| Crystal | Space group | Method | Magnetization M [μ_B/atom] |
|---|---|---|---|
| Ce3Co2Ge2 | Immm | r²SCAN | 0.2 |
| alpha-HfNBr | - | r²SCAN+D4 | 0.0 |
| RbTa(AsO4)2 | P-3 | r²SCAN | 0.0 |
| NaCl-type ZrAs | - | GGA-PBE | 0.0 |
| Ce2BiN2 | I4/mmm | r²SCAN | 0.0 |
| MoTeO6 | R-3 | r²SCAN+rVV10 | 0.0 |
| Sc2Ir3Ga | P63/mmc | r²SCAN | 0.0 |
| LaMo2Si2C | P4/mmm | r²SCAN | 0.0 |
| high-temperature tetragonal NbO(PO4) | - | r²SCAN | 0.0 |
| FeSi4P4 | P1 | r²SCAN+rVV10 | 0.0 |
| La3ZnO5Cl | P4/nmm | r²SCAN | 0.0 |
| Ni6Ge2Si | P-62m | r²SCAN | 0.0 |
| Rh3PbGe2 | P2_1/c | GGA-PBEsol | 0.0 |
| Cs2YbI2Br2 | Cmmm | r²SCAN+rVV10 | 0.0 |
| In2TeO6 | P4_2/mnm | r²SCAN+rVV10 | 0.0 |
| Ir2AlSi3 | Pn-3m | r²SCAN | 0.0 |